silver gold oxide Ag3AuO6 (No. 1) by HSE06 → mean atomic volume 12.9 Å^3/atom
Y2CdMgAs2O2 (P-4m2) by r2SCAN+D3(BJ)-ATM → mean atomic volume 18.4 Å^3/atom
palladium silver boride Pd6Ag2B (No. 225) by PBEsol → mean atomic volume 14.3 Å^3/atom
Zr3Pt2AuAl3 (P-62m) by SOGGA → mean atomic volume 17.6 Å^3/atom
W-Co-Rh compound WCoRh7 (No. 42) by MACE-MPA-0 (machine-learned potential) → mean atomic volume 14.1 Å^3/atom
Y-Hf-Ir compound YHfIr2 (No. 71) by HSE12s → mean atomic volume 18.4 Å^3/atom
Sr-Ca-Au-Ga compound SrCaAu2Ga2 (No. 164) by PET-MAD-S 1.6 (machine-learned potential) → mean atomic volume 23.4 Å^3/atom
La6In2CN (No. 225) by PBEsol → mean atomic volume 26.9 Å^3/atom
Rh-Co-Pt compound RhCo3Pt2 (No. 164) by PBEsol → mean atomic volume 12.8 Å^3/atom
hafnium sulfide HfS2 (No. 227) by r2SCAN (remark: doubtful) → mean atomic volume 23.0 Å^3/atom
Ti2MoWAg6Al6 (No. 69) by PET-OMAD-S (machine-learned potential) → mean atomic volume 15.9 Å^3/atom
La-Pd-Au compound La2Pd2Au3 (No. 12) by r2SCAN → mean atomic volume 21.7 Å^3/atom
Pd-Cd-In compound Pd2CdIn5 (No. 38) by PBEsol → mean atomic volume 20.5 Å^3/atom
La8P3NS3 (No. 166) by PET-OMat-S (machine-learned potential) → mean atomic volume 27.3 Å^3/atom
Hf-Zr-Mo-Ir compound HfZrMoIr (No. 216) by LDA → mean atomic volume 16.9 Å^3/atom
orthorhombic GdF3 by SevenNet-l3i5 (machine-learned potential) → mean atomic volume 13.1 Å^3/atom